crystal & symmetry & system & functional & calculated electronic band gap [eV] & experiment \\
\hline
monoclinic AuCu₂AsSe₃S & Cm, #8 & - & DFT (PBE) & 0.00 & - \\
hexagonal germania(0001) slab & - & d_slab = 7.5 Å & r2SCAN meta-GGA & 3.45 & bulk GeO2 (hexagonal, quartz type, P3121): band gap = 6.6 eV \\
ordered PtGe₀.₅Si₀.₅ & - & film, in (100) orientation,, thickness ≈ 8 Å, indexed as {110} in the underlying tetragonal cell, Sn substituted for the outermost Ge & r2SCAN meta-GGA & 0.00 & - \\
B1 magnesium sulphide(001) slab & - & d_slab = 12.9 Å & DFT (PBE) & 2.77 & - \\